formula; case; theory; remark; ⁷¹Ga quadrupolar coupling constant C_Q [MHz]
low-density amorphous structure of InGaZnO₄ at 4.75 grams per cubic centimetre; "Ga atom (bonded to 4 O; 3.48 Å from the defect) at an O vacancy holding one H (charge -1; as H on metal; the missing O was bonded to 1 In, 1 Ga and 2 Zn; nearest metals Zn at 1.7 Å, Ga at 2.0 Å, Zn at 2.3 Å, In at 2.5 Å and Zn at 3.2 Å)"; LAK on r2SCAN geometries; "such values missed their lab check; a learned potential made the glass; it may ionize in a larger cell; metals trap two of the electrons, and in HSE06 such forms are almost never as stable as charge +1"; 25.8